Computed values

With revPBE, we obtain for tetragonal In3Sn [I4/mmm] (remark: doubtful: the cell and its end members may not have kept one structure) a mixing enthalpy (reference states: In and Sn, both in space group I4/mmm) of 4.382 meV atom⁻¹.